Computed values

LDA predicts that BaYAgSe3 (space group Cmcm) (remark: doubtful: it includes the strain energy of another functional's geometry) has an enthalpy of formation of -1.67 eV per atom.
r2SCAN predicts that a neutral vacancy on the germanium sublattice (site 2 of 2) in orthorhombic SnGe2Si5 (space group Pmm2) (pure-element reservoirs, 32-atom supercell) has an energy of formation of 3.04 eV.